First-principles data

HISS+SOC predicts that Cs2KLa3Te5Se (space group P1) (remark: doubtful: it includes the strain energy of another functional's geometry) has an enthalpy of mixing ΔH_mix from the C2/m end members Cs2KLa3Te6 and Cs2KLa3Se6 of 4.515 meV atom⁻¹.